We ran r2SCAN on r2SCAN+rVV10 geometries on a vacancy of O at the 180° domain wall on (11-20) in wurtzite ZnO (the armchair inversion boundary, charge +2, one defect per 116 Å² of wall, wall moving held flat) (remark: not checked against measurements; uncorrected for its images' field, which can attract the wall) and found that its barrier for the wall to step through the defect (easier direction) is 0.698 eV, its barrier for the wall to step through the defect (harder direction) is 0.698 eV, its highest overall climb for the wall to pass the defect (easier direction) is 1.143 eV and its highest overall climb for the wall to pass the defect (harder direction) is 1.144 eV.
When N in place of O at the 180° domain wall on (010) in polar orthorhombic (Pca21) Hf0.5Zr0.5O2 (with the tetragonal pattern reversed and the polar layers in register, which is locally Pbca, cations ordered in planes that alternate along c, at +1% biaxial strain across the polar axis, charge -1, defect at (0.25, 0.75, 0.25) of the non-polar parent's cell, 3-fold O site, one defect per 53 Å² of wall, wall moving with oxygen crossing the cation plane) is calculated with r2SCAN+rVV10 (remark: not checked against measurements; uncorrected for its images' field, which can attract the wall), the barrier for the wall to step through the defect (easier direction) is 0.773 eV, the barrier for the wall to step through the defect (harder direction) is 0.831 eV, the highest overall climb for the wall to pass the defect (easier direction) is 0.838 eV and the highest overall climb for the wall to pass the defect (harder direction) is 0.868 eV.
When tetragonal BaTiO3 with Na replacing Ba at the 180° domain wall on (100) (a and b constrained to SrTiO3 substrate values, total defect charge q = -1, defect at x, y, z = (0, 0, 0) in the non-polar parent phase cell, one per 65 Å² of wall area, no bowing or kinks during wall motion) is calculated with r2SCAN on r2SCAN+rVV10 geometries (remark: not checked against measurements; the defect partly reverses its neighbours; uncorrected for its images' field, which can attract the wall), the barrier for the wall to step through the defect (easier direction) is 0.341 eV, the barrier for the wall to step through the defect (harder direction) is 0.390 eV, the highest overall climb for the wall to pass the defect (easier direction) is 0.391 eV and the highest overall climb for the wall to pass the defect (harder direction) is 0.391 eV.
We ran HSE06 on r2SCAN+rVV10 geometries on substitutional Zn on the Al site at the 180° domain wall lying in the (11-20) plane of wurtzite AlN (armchair-type IDB, defect with net charge -1e, defect coverage of one per 107 Å², planar wall displacement) (remark: not checked against measurements; uncorrected for its images' field, which can attract the wall) and found that its barrier for the wall to step through the defect (easier direction) is 1.945 eV, its barrier for the wall to step through the defect (harder direction) is 1.945 eV, its highest overall climb for the wall to pass the defect (easier direction) is 2.091 eV and its highest overall climb for the wall to pass the defect (harder direction) is 2.091 eV.
We ran PBEsol on r2SCAN+rVV10 geometries on Y in place of Al at the 180° domain wall on (10-10) in wurtzite AlN (the zigzag inversion boundary IDB*, at -2% biaxial strain across the polar axis, charge 0, one defect per 92 Å² of wall, wall moving held flat) (remark: not checked against measurements) and found that its barrier for the wall to step through the defect (easier direction) is 3.789 eV, its barrier for the wall to step through the defect (harder direction) is 3.835 eV, its highest overall climb for the wall to pass the defect (easier direction) is 3.890 eV, its highest overall climb for the wall to pass the defect (harder direction) is 3.928 eV and its barrier for the same area of wall without the defect is 3.561 eV.
When polar orthorhombic Pca2₁ Hf0.5Zr0.5O2 with Y on an Hf site paired with a vacant O site at the 180° domain wall on (010) (Pbca-like wall with tetragonal mode reversed and polar layers in registry, layered cation order along c, q = +1, defect pair at (0, 0, 0) and (0.25, -0.25, 0.25) in the nonpolar parent cell, 3-fold coordinated O site, one pair per 53 Å² of wall, wall motion with O passing through the cation plane) is calculated with HSE06 on r2SCAN+rVV10 geometries (remark: not checked against measurements; uncorrected for its images' field, which can attract the wall), the barrier for the wall to step through the defect (easier direction) is 1.004 eV, the barrier for the wall to step through the defect (harder direction) is 1.095 eV, the highest overall climb for the wall to pass the defect (easier direction) is 1.071 eV and the highest overall climb for the wall to pass the defect (harder direction) is 1.095 eV.
When strontium substituted on the hafnium site at the 180° domain wall on (100) in ferroelectric Pca2_1 Hf0.5Zr0.5O2 (with the tetragonal pattern reversed and the polar layers in register, cations ordered in planes that alternate along c, charge -2, defect at (0, 0, 0) of the non-polar parent's cell, one defect per 51 Å² of wall, wall moving with oxygen crossing the cation plane) is calculated with HSE06 on r2SCAN+rVV10 geometries (remark: not checked against measurements; uncorrected for its images' field, which can attract the wall), the barrier for the wall to step through the defect (easier direction) is 0.086 eV, the barrier for the wall to step through the defect (harder direction) is 0.364 eV, the highest overall climb for the wall to pass the defect (easier direction) is 0.469 eV and the highest overall climb for the wall to pass the defect (harder direction) is 0.498 eV.
We ran HSE06 on r2SCAN+rVV10 geometries on Hf substituting for Nb at a (11-20)-oriented 180° domain wall in R3c LiNbO3 (Y-wall, charge state -1, defect site (0, 0, 0) in rhombohedral coordinates of the non-polar reference structure, 82 Å² wall area per defect) (remark: not checked against measurements; uncorrected for its images' field, which can attract the wall) and found that its barrier for the wall to step through the defect (easier direction) is 0.124 eV, its barrier for the wall to step through the defect (harder direction) is 0.125 eV, its highest overall climb for the wall to pass the defect (easier direction) is 0.314 eV and its highest overall climb for the wall to pass the defect (harder direction) is 0.314 eV.
When Zr in place of Hf at the head-to-tail 90° domain wall on (011) in polar orthorhombic (Pca21) HfO2 (a twin that exchanges b and c, by the operation (a,c,b), charge 0, defect at (0, 0, 0) of the non-polar parent's cell, one defect per 74 Å² of wall, wall moving with oxygen staying in its cation tetrahedron) is calculated with r2SCAN+rVV10 (remark: not checked against measurements), the barrier for the wall to step through the defect (easier direction) is 0.060 eV, the barrier for the wall to step through the defect (harder direction) is 0.075 eV, the highest overall climb for the wall to pass the defect (easier direction) is 0.079 eV, the highest overall climb for the wall to pass the defect (harder direction) is 0.081 eV and the barrier for the same area of wall without the defect is 0.069 eV.
We ran PBEsol on r2SCAN+rVV10 geometries on In in place of Ga at the 180° domain wall on (10-10) in wurtzite GaN (the zigzag inversion boundary IDB*, charge 0, one defect per 99 Å² of wall, wall moving held flat) (remark: not checked against measurements) and found that its barrier for the wall to step through the defect (easier direction) is 3.423 eV, its barrier for the wall to step through the defect (harder direction) is 3.500 eV, its highest overall climb for the wall to pass the defect (easier direction) is 3.518 eV, its highest overall climb for the wall to pass the defect (harder direction) is 3.525 eV and its barrier for the same area of wall without the defect is 3.305 eV.
We ran HSE06 on r2SCAN+rVV10 geometries on a vacancy of oxygen at the 180-degree domain wall on (010) in polar orthorhombic (Pca21) HfO2 (Pbca-like wall, tetragonal mode reversed, polar layers in registry, charge state 0, defect at (0.25, 0.25, 0.25) in the nonpolar parent cell, 4-fold coordinated O site, one defect per 53 Å² of wall, wall motion with O passing through the cation plane) (remark: not checked against measurements) and found that its barrier for the wall to step through the defect (easier direction) is 0.970 eV, its barrier for the wall to step through the defect (harder direction) is 0.971 eV, its highest overall climb for the wall to pass the defect (easier direction) is 0.970 eV, its highest overall climb for the wall to pass the defect (harder direction) is 0.977 eV and its barrier for the same area of wall without the defect is 0.930 eV.
We ran HSE06 on r2SCAN+rVV10 geometries on substitutional Mg on the Al site at the 180° domain wall lying in the (10-10) plane of wurtzite AlN (zigzag polarity inversion boundary (IDB*), +2% biaxial strain normal to [0001], defect charge -1 e, one defect for every 93 Å² of boundary, boundary forced to advance as a plane) (remark: not checked against measurements; uncorrected for its images' field, which can attract the wall) and found that its barrier for the wall to step through the defect (easier direction) is 2.376 eV, its barrier for the wall to step through the defect (harder direction) is 2.583 eV, its highest overall climb for the wall to pass the defect (easier direction) is 2.617 eV and its highest overall climb for the wall to pass the defect (harder direction) is 2.642 eV.
We ran PBEsol on r2SCAN+rVV10 geometries on yttrium substituted on the hafnium site at the 180° domain wall on (010) in ferroelectric Pca2_1 HfO2 (with the tetragonal pattern reversed and the polar layers in register, which is locally Pbca, charge -1, defect at (0, 0, 0) of the non-polar parent's cell, one defect per 53 Å² of wall, wall moving with oxygen staying in its cation tetrahedron) (remark: not checked against measurements; uncorrected for its images' field, which can attract the wall) and found that its barrier for the wall to step through the defect (easier direction) is 1.793 eV, its barrier for the wall to step through the defect (harder direction) is 1.832 eV, its highest overall climb for the wall to pass the defect (easier direction) is 2.108 eV and its highest overall climb for the wall to pass the defect (harder direction) is 2.145 eV.
We ran LDA on r2SCAN+rVV10 geometries on V_O at a (100) 180° domain wall in tetragonal PbTiO3 (a and b constrained to SrTiO3 substrate values, total defect charge q = +2, defect at x, y, z = (0, 0.5, 0.5) in the non-polar parent phase cell, one per 65 Å² of wall area, no bowing or kinks during wall motion) (remark: not checked against measurements; uncorrected for its images' field, which can attract the wall; may not be converged with the cell's length) and found that its barrier for the wall to step through the defect (easier direction) is 0.254 eV, its barrier for the wall to step through the defect (harder direction) is 0.489 eV, its highest overall climb for the wall to pass the defect (easier direction) is 0.687 eV and its highest overall climb for the wall to pass the defect (harder direction) is 0.689 eV.
We ran PBEsol on r2SCAN+rVV10 geometries on substitutional Be on the Al site at the 180° domain wall lying in the (10-10) plane of wurtzite AlN (zigzag-type IDB*, defect charge state -1, defect coverage of one per 93 Å² of wall, planar wall displacement) (remark: not checked against measurements; uncorrected for its images' field, which can attract the wall) and found that its barrier for the wall to step through the defect (easier direction) is 2.574 eV, its barrier for the wall to step through the defect (harder direction) is 2.747 eV, its highest overall climb for the wall to pass the defect (easier direction) is 3.011 eV and its highest overall climb for the wall to pass the defect (harder direction) is 3.011 eV.
When tetragonal BaTiO3 with Sr replacing Ba at the 180° domain wall on (100) (a and b constrained to SrTiO3 substrate values, total defect charge q = 0, defect at x, y, z = (0, 0, 0) in the non-polar parent phase cell, one per 65 Å² of wall area, no bowing or kinks during wall motion) is calculated with LDA on r2SCAN+rVV10 geometries (remark: not checked against measurements; may not be converged with the cell's length), the barrier for the wall to step through the defect (easier direction) is 0.331 eV, the barrier for the wall to step through the defect (harder direction) is 0.375 eV, the highest overall climb for the wall to pass the defect (easier direction) is 0.376 eV, the highest overall climb for the wall to pass the defect (harder direction) is 0.376 eV and the barrier for the same area of wall without the defect is 0.350 eV.
When polar orthorhombic Pca2₁ Hf0.5Zr0.5O2 with Al on an Hf site paired with a vacant O site at the 180° domain wall on (110) (with the tetragonal pattern reversed and the polar layers in register, cations ordered in planes that alternate along c, charge +1, defect at (0, 0, 0) and (0.25, -0.25, 0.25) of the non-polar parent's cell, 3-fold O site, one defect per 74 Å² of wall, wall moving with oxygen crossing the cation plane) is calculated with r2SCAN on r2SCAN+rVV10 geometries (remark: not checked against measurements; depends on the cell's width; an upper bound; uncorrected for its images' field, which can attract the wall), the barrier for the wall to step through the defect (easier direction) is 0.211 eV, the barrier for the wall to step through the defect (harder direction) is 0.802 eV, the highest overall climb for the wall to pass the defect (easier direction) is 0.929 eV and the highest overall climb for the wall to pass the defect (harder direction) is 0.929 eV.
We ran LDA on r2SCAN+rVV10 geometries on substitutional Zn on the Ga site at the 180° domain wall lying in the (10-10) plane of wurtzite GaN (zigzag-type IDB*, defect charge state -1, defect coverage of one per 99 Å² of wall, planar wall displacement) (remark: not checked against measurements; uncorrected for its images' field, which can attract the wall) and found that its barrier for the wall to step through the defect (easier direction) is 3.420 eV, its barrier for the wall to step through the defect (harder direction) is 3.597 eV, its highest overall climb for the wall to pass the defect (easier direction) is 3.579 eV and its highest overall climb for the wall to pass the defect (harder direction) is 3.597 eV.
We ran r2SCAN on r2SCAN+rVV10 geometries on N in place of O at the 180° domain wall on (100) in polar orthorhombic (Pca21) HfO2 (with the tetragonal pattern reversed and the polar layers in register, charge -1, defect at (0.25, 0.75, 0.25) of the non-polar parent's cell, 3-fold O site, one defect per 51 Å² of wall, wall moving with oxygen crossing the cation plane) (remark: not checked against measurements; uncorrected for its images' field, which can attract the wall) and found that its barrier for the wall to step through the defect (easier direction) is 0.055 eV, its barrier for the wall to step through the defect (harder direction) is 0.261 eV, its highest overall climb for the wall to pass the defect (easier direction) is 0.209 eV and its highest overall climb for the wall to pass the defect (harder direction) is 0.261 eV.
We ran HSE06 on r2SCAN+rVV10 geometries on tetragonal BaTiO3 with Bi replacing Ba at the 180° domain wall on (100) (a and b constrained to SrTiO3 substrate values, total defect charge q = +1, defect at x, y, z = (0, 0, 0) in the non-polar parent phase cell, one per 65 Å² of wall area, no bowing or kinks during wall motion) (remark: not checked against measurements; the defect partly reverses its neighbours; uncorrected for its images' field, which can attract the wall; may not be converged with the cell's length) and found that its barrier for the wall to step through the defect (easier direction) is 0.200 eV, its barrier for the wall to step through the defect (harder direction) is 0.607 eV, its highest overall climb for the wall to pass the defect (easier direction) is 0.645 eV and its highest overall climb for the wall to pass the defect (harder direction) is 0.646 eV.
We ran r2SCAN+rVV10 on a proton bound to O at the 180° domain wall on (100) in tetragonal PbTiO3 (a and b constrained to SrTiO3 substrate values, total defect charge q = +1, defect at x, y, z = (0.5, 0, 0.5) in the non-polar parent phase cell, one per 65 Å² of wall area, no bowing or kinks during wall motion) (remark: not checked against measurements; uncorrected for its images' field, which can attract the wall) and found that its barrier for the wall to step through the defect (easier direction) is 0.450 eV, its barrier for the wall to step through the defect (harder direction) is 0.450 eV, its highest overall climb for the wall to pass the defect (easier direction) is 0.554 eV and its highest overall climb for the wall to pass the defect (harder direction) is 0.555 eV.
When an interstitial Li at the 180° domain wall on (010) in polar orthorhombic (Pca21) Hf0.5Zr0.5O2 (wall propagation by O passage through the cation plane, tetragonal mode flipped with zero polar-layer shift (local Pbca stacking), (001)-layered cations, defect charge +1, located at (0, 0, 0.5) of the nonpolar prototype cell, areal defect density 1/(53 Å²)) is calculated with r2SCAN+rVV10 (remark: not checked against measurements; uncorrected for its images' field, which can attract the wall), the barrier for the wall to step through the defect (easier direction) is 0.781 eV, the barrier for the wall to step through the defect (harder direction) is 0.808 eV, the highest overall climb for the wall to pass the defect (easier direction) is 0.888 eV and the highest overall climb for the wall to pass the defect (harder direction) is 0.888 eV.
When a proton bound to N at the 180° domain wall on (10-10) in wurtzite AlN (the zigzag inversion boundary IDB*, charge +1, one defect per 185 Å² of wall, wall moving held flat) is calculated with LDA on r2SCAN+rVV10 geometries (remark: not checked against measurements; the path didn't fully converge; uncorrected for its images' field, which can attract the wall), the barrier for the wall to step through the defect (easier direction) is 4.796 eV, the barrier for the wall to step through the defect (harder direction) is 5.496 eV, the highest overall climb for the wall to pass the defect (easier direction) is 6.366 eV and the highest overall climb for the wall to pass the defect (harder direction) is 6.441 eV.
We ran LDA on r2SCAN+rVV10 geometries on substitutional O on the N site at the 180° domain wall lying in the (21-30) plane of wurtzite AlN (+2% biaxial basal-plane strain, IDB* whose step shifts kinks spaced 2½ cells apart, defect in charge state +1, 82 Å² of boundary per defect) (remark: not checked against measurements; uncorrected for its images' field, which can attract the wall) and found that its barrier for the wall to step through the defect (easier direction) is 0.625 eV, its barrier for the wall to step through the defect (harder direction) is 0.625 eV, its highest overall climb for the wall to pass the defect (easier direction) is 0.897 eV and its highest overall climb for the wall to pass the defect (harder direction) is 0.945 eV.
When substitutional Sc on the Al site at the 180° domain wall lying in the (21-30) plane of wurtzite AlN (-2% biaxial basal-plane strain, IDB* whose step shifts kinks spaced 2½ cells apart, defect in charge state 0, 81 Å² of boundary per defect) is calculated with LDA on r2SCAN+rVV10 geometries (remark: not checked against measurements), the barrier for the wall to step through the defect (easier direction) is 1.035 eV, the barrier for the wall to step through the defect (harder direction) is 1.049 eV, the highest overall climb for the wall to pass the defect (easier direction) is 1.302 eV, the highest overall climb for the wall to pass the defect (harder direction) is 1.318 eV and the barrier for the same area of wall without the defect is 1.209 eV.
We ran HSE06 on r2SCAN+rVV10 geometries on substitutional Si on the Al site at the 180° domain wall lying in the (10-10) plane of wurtzite AlN (zigzag polarity inversion boundary (IDB*), +4% biaxial strain normal to [0001], defect charge +1 e, one defect for every 94 Å² of boundary, boundary forced to advance as a plane) (remark: not checked against measurements; uncorrected for its images' field, which can attract the wall) and found that its barrier for the wall to step through the defect (easier direction) is 2.487 eV, its barrier for the wall to step through the defect (harder direction) is 2.637 eV, its highest overall climb for the wall to pass the defect (easier direction) is 2.573 eV and its highest overall climb for the wall to pass the defect (harder direction) is 2.637 eV.
We ran HSE06 on r2SCAN+rVV10 geometries on Ti in place of Hf at the 180° domain wall on (010) in polar orthorhombic (Pca21) HfO2 (with the tetragonal pattern kept and the polar layers in register, charge 0, defect at (0, 0, 0) of the non-polar parent's cell, one defect per 53 Å² of wall, wall moving with oxygen staying in its cation tetrahedron) (remark: not checked against measurements) and found that its barrier for the wall to step through the defect (easier direction) is 0.189 eV, its barrier for the wall to step through the defect (harder direction) is 0.411 eV, its highest overall climb for the wall to pass the defect (easier direction) is 0.626 eV, its highest overall climb for the wall to pass the defect (harder direction) is 0.627 eV and its barrier for the same area of wall without the defect is 0.254 eV.
When Si in place of Hf paired with a vacancy of O at the 180° domain wall on (010) in polar orthorhombic (Pca21) HfO2 (with the tetragonal pattern reversed and the polar layers in register, which is locally Pbca, charge 0, defect at (0, 0, 0) and (0.25, -0.25, -0.25) of the non-polar parent's cell, 3-fold O site, one defect per 53 Å² of wall, wall moving with oxygen crossing the cation plane) is calculated with r2SCAN on r2SCAN+rVV10 geometries (remark: not checked against measurements; the defect partly reverses its neighbours; a lower path may be missing), the barrier for the wall to step through the defect (easier direction) is 0.413 eV, the barrier for the wall to step through the defect (harder direction) is 0.988 eV, the highest overall climb for the wall to pass the defect (easier direction) is 1.600 eV and the highest overall climb for the wall to pass the defect (harder direction) is 1.638 eV.
When substitutional La on the Ga site at the 180° domain wall lying in the (10-10) plane of wurtzite GaN (zigzag-type IDB*, defect charge state 0, defect coverage of one per 99 Å² of wall, planar wall displacement) is calculated with PBEsol on r2SCAN+rVV10 geometries (remark: not checked against measurements), the barrier for the wall to step through the defect (easier direction) is 3.276 eV, the barrier for the wall to step through the defect (harder direction) is 3.570 eV, the highest overall climb for the wall to pass the defect (easier direction) is 3.464 eV, the highest overall climb for the wall to pass the defect (harder direction) is 3.570 eV and the barrier for the same area of wall without the defect is 3.305 eV.
We ran r2SCAN+rVV10 on gadolinium substituted on the hafnium site at the 180° domain wall on (010) in ferroelectric Pca2_1 HfO2 (with the tetragonal pattern reversed and the polar layers in register, which is locally Pbca, charge -1, defect at (0, 0, 0) of the non-polar parent's cell, one defect per 53 Å² of wall, wall moving with oxygen staying in its cation tetrahedron) (remark: not checked against measurements; uncorrected for its images' field, which can attract the wall) and found that its barrier for the wall to step through the defect (easier direction) is 1.979 eV, its barrier for the wall to step through the defect (harder direction) is 2.036 eV, its highest overall climb for the wall to pass the defect (easier direction) is 2.323 eV and its highest overall climb for the wall to pass the defect (harder direction) is 2.370 eV.
When strontium substituted on the hafnium site at the 180° domain wall on (010) in ferroelectric Pca2_1 HfO2 (tetragonal order parameter of opposite sign on the two sides, polar layers in registry, local Pbca stacking, charge q = -2, defect at (0, 0, 0) referred to the nonpolar parent cell, 53 Å² of wall per defect, wall moves by O shifting across the cation plane) is calculated with LDA on r2SCAN+rVV10 geometries (remark: not checked against measurements; uncorrected for its images' field, which can attract the wall), the barrier for the wall to step through the defect (easier direction) is 0.788 eV, the barrier for the wall to step through the defect (harder direction) is 0.887 eV, the highest overall climb for the wall to pass the defect (easier direction) is 1.004 eV and the highest overall climb for the wall to pass the defect (harder direction) is 1.098 eV.
When substitutional Ti on the Ga site at the 180° domain wall lying in the (10-10) plane of wurtzite GaN (zigzag-type IDB*, defect charge state +1, defect coverage of one per 99 Å² of wall, planar wall displacement) is calculated with LDA on r2SCAN+rVV10 geometries (remark: not checked against measurements; uncorrected for its images' field, which can attract the wall), the barrier for the wall to step through the defect (easier direction) is 3.038 eV, the barrier for the wall to step through the defect (harder direction) is 3.063 eV, the highest overall climb for the wall to pass the defect (easier direction) is 3.600 eV and the highest overall climb for the wall to pass the defect (harder direction) is 3.611 eV.